At the r²SCAN level, a Ga dangling bond (backed by three N) with added SH near the interface of Al2SiO5 on GaN(0001) (depth 0.8 Å in the GaN, Ga-polar (0001) face against Al2SiO5, interface 1) (remark: one site in one model; a metastable level in HSE06; a lower structure may be missing; the passivant also bonds to other atoms; a nearby site is lower; a lower state of another sort isn't counted; its depth differs with its charge; the same calculation in HSE06 missed its lab check) shows a +1/0 trap level above the GaN valence band edge of 0.24 eV.